Calculated properties

With MACE-MPA-0 (machine-learned potential), we obtain for the (110) surface of VFe in Pm-3m (8.0 Å film) a surface formation energy of 2.4 J m⁻². Calculations on O3 Sc2(0001) surface in R-3c, rhombohedral (4.8 Å thick) with rigid-ion Morse (force field) yield a surface formation energy of 1.8 J m⁻². With DFT-PBEsol, we obtain for Al1 As1 In1 Sb1(11-20) surface in R3m, rhombohedral (6.5 Å thick) a surface formation energy of 0.5 J m⁻². Calculations on Fe1 Mn1 O2(001) surface in I4₁/amd, tetragonal (8.9 Å thick) with DFT-PBE yield a surface formation energy of 0.4 J m⁻².